First-principles data

PET-OMat-S (machine-learned potential) gives tetragonal RuCs2Cl5Br in I4mm a compression modulus of 9 GPa.
DFT-PBEsol predicts that orthorhombic PdLaSi2 in Cmcm has a compression modulus of 116 GPa.
MACE-MPA-0 (machine-learned potential) gives rhombohedral Sc2PAs in R-3m a compression modulus of 91 GPa.
PET-OMat-S (machine-learned potential) predicts that Cs2InCl5 in P4/mmm has a compression modulus of 10 GPa.
PET-OMAD-S (machine-learned potential) gives monoclinic ZnPbSSe in P2/m a compression modulus of 59 GPa.
SevenNet-l3i5 (machine-learned potential) gives tetragonal Ti2LaBaN5 in P4/mmm (on the lattice of BaLaTi2O5) a compression modulus of 166 GPa.
DFT-r2SCAN gives Ag2Sb2MnTe6 in C2/m a compression modulus of 41 GPa.
DFT-PBEsol predicts that Ti2TaMoNi2 in P4mm has a compression modulus of 184 GPa.
DFT-HSE06 gives MgTiIrAl in F-43m a compression modulus of 167 GPa.
PET-OMat-S (machine-learned potential) gives orthorhombic SnHgAg2S2Te2 in Aem2 a compression modulus of 39 GPa.
DFT-PBEsol predicts that trigonal Ti6C in P-31m has a compression modulus of 132 GPa.
PET-OMat-S (machine-learned potential) gives tetragonal Zn3Sc2Hf in P4/mmm a compression modulus of 86 GPa.
HSEsol predicts that tetragonal CuPdV2 in P4/mmm has a compression modulus of 217 GPa.
DFT-PBEsol gives Al3CdBi in P21/m a compression modulus of 64 GPa.
MACE-MPA-0 (machine-learned potential) gives ScPt2Zn in P4/mmm a compression modulus of 150 GPa.
DFT-PBEsol gives Sr2MgO2I2 in C2/m a compression modulus of 35 GPa.